Computed values

DFT (LDA) gives Fe₂CoNi in Pmmm (remark: doubtful) a volume per atom of 10 Å^3/atom.